Calculated properties

| Formula | Symmetry | System | Method | Remark | Result |
|---|---|---|---|---|---|
| clean (-111)-oriented monoclinic HfO2 surface | - | surface Hf atom (bonded to 6 O, and to F of the adsorbate; 1.3 Å below the adsorbate-free surface's top heavy atom; one of 2 alike) beside reacted SiF4 (split into F3Si (on Hf and O) and F (on Hf)), adsorbed at an areal density of 0.76/nm² | PBEsol ΔSCF on r2SCAN+rVV10 geometries | its lab check passed, but had no case like this; its calibration, in a metal, may not carry over; other products may be lower; less sure for a transition metal in a compound | Hf 4f7/2 XPS binding energy referred to the vacuum level of the surface before adsorption and calibrated to a single measured peak 21.34 eV |
| trigonal W2C | No. 162 | Ag on the C site, energetically preferred inequivalent site, rich-limit μ set by the bulk elements or by vacancies forming spontaneously, secondary compounds excluded | PBEsol on r2SCAN geometries | not checked against measurements | dissolution energy of Ag from bulk Ag (W-rich) 6.09 eV; dissolution energy of Ag from bulk Ag (C-rich) 6.29 eV |
| intermediate formed en route to Mo(NH2O)(OH)Cl2 in the gas-phase addition reaction between MoO2Cl2 and NH3 | - | singlet, whose only reacting bonds are the old H-N and the new N-O | r2SCAN-D4//ωB97X-D3(BJ) | not checked against measurements | 298 K enthalpy referenced to the isolated reactants 301.4 kJ mol⁻¹ |
| 4H-SiC | - | Ti on the Si site, lowest-energy structure taken separately for each charge | DD-r2SCAN | not checked against measurements | lowest principal value of the force dipole tensor at defect charge q = -1, Fermi level at the top of the valence band (positive when it dilates the crystal) 9.6 eV; elastic dipole tensor, middle principal component, q = -1, EF at VBM, positive if the defect expands the lattice 10.2 eV; highest elastic dipole principal value for the defect with charge -1, Fermi level at the top of the valence band (expansion positive) 13.6 eV |
| amorphous InGaZnO4 | - | Ga atom (bonded to 6 O; to 5 O without the defect; 2.75 Å from the defect) at interstitial H (charge +1; as a hydroxyl; nearest metals Ga at 2.5 Å, Zn at 2.5 Å, Zn at 2.7 Å, Ga at 2.8 Å and Ga at 3.0 Å) | HSE06 on r2SCAN geometries | such values missed their lab check; a learned potential made the glass; includes a lasting rearrangement of the glass | nuclear quadrupole coupling constant C_Q of ⁷¹Ga 19.2 MHz |
| bare W(110) | - | HfCl4 adsorbed on a full inhibitor layer of butylamine (bound by BuNH2 → C4H10N* + ½ H2; 6.1 per nm²), 1.48 nm² cell, gas at 10 Pa | transition-state theory on optB88-vdW//r2SCAN+rVV10 | not checked against measurements; with estimated vibrations | lg θeq for molecular adsorption at 250 °C, with no reactions considered -9.1 |
| the gas-phase dissociative ionization e⁻ + BCl3(NHMe2) → BCl3 + HNMe2⁺ + 2 e⁻ | - | - | r2SCAN-D4//ωB97X-D3(BJ) | not checked against measurements | thermodynamic threshold (T = 0 K) 9.24 eV |
| O2 on Ru(10-11) | - | - | rev-vdW-DF2 | some starts fell apart, so it may be short-lived | d(O_ads–Ru_surf), shortest 1.92 Å; O–O bond distance in the adsorbate 1.42 Å |
| Si in place of one Mo atom 0.1 Å below the Mo/Si-terminated tetragonal MoSi2(110) surface | - | - | rev-vdW-DF2 | - | perpendicular height of silicon measured from the outermost atoms of the clean surface -0.19 Å; off-site displacement of Si 0.09 Å; Si–Si separation to the closest silicon atom 2.54 Å; r(Si–nearest Mo) 3.05 Å; q_Bader(Si) -0.08 e; maximum host-atom displacement 0.13 Å |
| bare Pd(111) | - | etch step SF6(g) → F (on 1 Pd) + F (on 3 Pd) + SF4 (on 1 Pd), where the SF4 is held only through its F, with no bond from its S to the surface (SF6 breaking its S-F bond), 1.05 nm² cell | transition-state theory on r2SCAN+rVV10 | not checked against measurements; r2SCAN+rVV10's magnetism here may be an artefact | log10 of the rate per vacant site in s⁻¹ for barrier crossing from the gas phase, 1 Torr and 25 °C -2.3; log10 of the rate per vacant site in s⁻¹ for barrier crossing from the gas phase, 1 Torr and 250 °C 0.7; log10 of the rate per vacant site in s⁻¹ for barrier crossing from the gas phase, 1 Torr and 600 °C 2.6; log10 k_ads→TS (s⁻¹) at 25 °C, adsorbed state as reactant 3.0; log10 k_ads→TS (s⁻¹) at 250 °C, adsorbed state as reactant 7.9; log10 k_ads→TS (s⁻¹) at 600 °C, adsorbed state as reactant 10.6 |
| the aqueous reaction H2O + SiH(GeH3)(SiH3)2 → Si(OH)(GeH3)(SiH3)2 + H2 | - | undissociated molecules at 1 mol/L in pure water, no explicit solvent | DLPNO-CCSD(T)/CBS//B3LYP-D4 plus ωB97M-V/SMD solvation | checked against only a few measurements | change in Gibbs energy on reaction at 25 °C -33.2 kJ mol⁻¹ |
| gaseous Co(iPr-dad)2 | - | iPr-dad: 1,4-diisopropyl-1,4-diazabutadiene | ωB97M-V//PBE0-D3(BJ) | spin-contaminated | energy of the broken-symmetry quartet relative to the broken-symmetry doublet 26.1 kJ/mol |
| non-crystalline In–Ga–Zn oxide with [In]:[Ga]:[Zn] = 5:1:6 | - | In atom (bonded to 6 O; 2.37 Å from the defect) at an O vacancy holding two H (charge +2; as one H on metal and a hydroxyl; the missing O was bonded to 1 In and 3 Zn; nearest metals Zn at 1.8 Å, In at 2.0 Å, Zn at 2.4 Å, Zn at 2.4 Å and In at 3.6 Å) | HSE06 on r2SCAN geometries | such values missed their lab check, which had only other elements; a learned potential made the glass; includes a lasting rearrangement of the glass | nuclear quadrupole interaction constant C_Q(¹¹⁵In) 189 MHz |
| an O vacancy with added Cl near the interface of amorphous HfO2 on amorphous In2O3 | - | 2.4 Å into the amorphous In2O3 from interface 1 | HISS | one site in one model; a lower structure may be missing; not checked against measurements | energy gain on capture of a free Cl atom (positive if bound), Fermi level at the a-In2O3 conduction band minimum 1.70 eV |
| amorphous In-Zn mixed oxide with a molar In-to-Zn ratio of 1:1 | - | O atom (bonded to 1 In and 3 Zn at 1.93 to 2.12 Å), quenched sample no. 3, free of defects | LAK on r2SCAN geometries | such values missed their lab check; a learned potential made the glass | ¹⁷O C_Q 2.70 MHz |
| CdF2(111) surface | - | reaction Cd* + F* + SiCl4(g) → CdCl* + SiFCl3(g) at a top Cd atom (originally bonded to 7 F), 1.50 nm² surface cell | r2SCAN+rVV10 | not checked against measurements | ΔE_rxn for the ligand-uptake step -1.31 eV |